r2SCAN gives ZnLa₂Sb₄ in P-4m2, no. 115 a heat of formation of -0.9 eV atom⁻¹.

HSE06 gives hexagonal tantalum heminitride in P-31m, no. 162 (+1.5% equibiaxial strain in (0001)) a calculated band gap Eg of 0.0 eV. As measured, unstrained Ta2N (phase not stated) has a band gap of 0 eV (metallic, no gap).

PBEsol gives B4PAsSb2 in Amm2 a heat of formation of 0.2 eV atom⁻¹.

EAM (force field) gives Ag5Cu2 in I4/mmm an average volume per atom of 16 Å^3/atom.

DD-r2SCANH predicts that CrFCl2 in Immm (+1% biaxial strain in the (001) plane) has a largest on-site spin moment of 2.957 μB.

r2SCAN+SOC gives VPd2 in Immm (-1% biaxial strain in the (010) plane) a density of electronic states g(E) within roughly 0.2 eV on either side of the Fermi level of 0.785 states/eV per atom and an average Fermi velocity of 4.274 10⁵ m/s.

MACE-MPA-0 (machine-learned potential) gives Ta₂FeKO₆ in Fm-3m, no. 225 (remark: not the ground state) an average volume per atom of 13 Å^3/atom.

PBEsol predicts that TiMnAgS₄ in Imma, no. 74 has an average volume per atom of 18 Å^3/atom.

r2SCAN gives ordered Cd₀.₁₂₅Mg₀.₈₇₅S₀.₇₅Se₀.₂₅ in P3m1, no. 156 (+1% equibiaxial strain in (0001)) a calculated minimum direct band gap of 2.923 eV.

PBEsol predicts that GaCu₂Fe in P4/mmm, no. 123 (remark: doubtful) has a magnetocrystalline anisotropy energy E_MCA (positive favors an easy axis) of -0.022 meV atom⁻¹ and a magnetocrystalline anisotropy energy density (positive for an easy axis) of -0.304 MJ/m³.

PBEsol predicts that Ir₃Te₂ in R32, no. 155 has a density of electronic states g(E) within roughly 0.2 eV on either side of the Fermi level of 0.761 states/eV per atom.

LDA gives CHBr₃ in P6₃, no. 173 (3 GPa) a CBM effective mass of 0.80 m_0.